DFT results

At the HSE06 level, migration of the Cu interstitial in rutile TiO2 in P4_2/mnm (+2 charge state, unpaired electrons: 1) shows a migration energy along [0 0 1] of 0.30 eV.

According to r2SCAN+rVV10 with HSE06 band edges, Pm on Zn's site in Zn3BeTe4 in I-42m (site 2a at 0 0 0) has a number of unpaired electrons outside 4f shells in charge state +1 of 0.00, a number of unpaired electrons outside 4f shells in charge state 0 of 1, a number of unpaired electrons outside 4f shells in charge state -1 of 0.00 and a number of unpaired electrons outside 4f shells in charge state -2 of 1.

According to r2SCAN+rVV10, the (40-1) surface of Ge2Se3S in Cm (ending in Se over Se, from the bulk band edges) has a valence band maximum below the vacuum level of 6.0 eV.

According to r2SCAN with HSE06 band edges, a Li-for-Ca substitution in larnite (Ca2SiO4) (4e site, x = 0.3, y = 0.66, z = 0.57, in the growth limit that most favours the defect) (remark: further charges may be stable) has a formation energy (E_F = E_g/2) of -0.42 eV.

According to r2SCAN+rVV10, the (001) facet of tetragonal Ba4Hf3S10 in I4/mmm (outermost layer S, subsurface Ba) has an isotropic surface stress f (tensile positive) of 0.5 N/m.

At the HSE06 level, the (110) facet of monoclinic NiMnO2F2 in P2/c (outermost layer F, subsurface O, from the bulk band edges) shows a CBM depth below vacuum of 5.0 eV.

According to PBE0, a missing Al atom adjacent to H at an interstitial site in alpha-Al2O3 in R-3c (remark: the host may rearrange around v_Al–H_i(+1)) has a (+/0) defect level above the top of the valence band of 1.46 eV.

At the r2SCAN level, the (101) facet of tetragonal perovskite SrZrO3 (outermost layer half a layer of SrO, subsurface O) shows a surface energy of 1.6 J/m^2.

According to r2SCAN+rVV10, a statistically disordered mixed crystal of Cr0.375Mo0.625Te2 in P6_3/mmc has an enthalpy of formation of -0.2 eV per atom.

At the r2SCAN with HSE06 band edges level, a C-for-P substitution in monoclinic Be2Ge2As3P in C2 (defect formation energy minimized over growth conditions) shows a formation energy in the 0 charge state with the Fermi level at the valence band maximum of 2.35 eV and a formation energy in the -1 charge state with the Fermi level at the valence band maximum of 2.38 eV.

At the r2SCAN+rVV10 level, rhombohedral Li2Cd(CO3)2 in R-3 shows an enthalpy of formation of -1.8 eV per atom.

At the r2SCAN level, a statistically disordered mixed crystal of V0.125Ti0.875O2 in Pbca shows a mean absolute spin magnetic moment within V atomic spheres of 0.73 Bohr magnetons.

At the r2SCAN level, Cu as a dilute alloying solute in AlB2-type MgB2 (remark: it replaces Mg; with a chemical potential of -0.22 eV for the replaced atom) shows a heat of solution ΔH_sol from the pure element of 1.35 eV.

According to HSE06, H at an interstitial site in hexagonal Dy3CuGeSe7 in P6_3 (remark: 4f levels left out) has a (+/-) defect level above the top of the valence band of 1.09 eV and a (+/-) defect level below the bottom of the conduction band of 0.95 eV.

At the r2SCAN level, the (001) surface of Zr3NiO in Cmcm (ending in half a plane of O over Zr) shows a surface energy of 1.9 J/m^2.

According to HSE06, a C-for-Si substitution adjacent to an O self-interstitial in alpha-quartz SiO2 in P3_221 (remark: the host may rearrange around C_Si–O_i(+2)) has a (2+/+) defect level above the top of the valence band of 0.57 eV and a (2+/+) defect level below the bottom of the conduction band of 7.21 eV.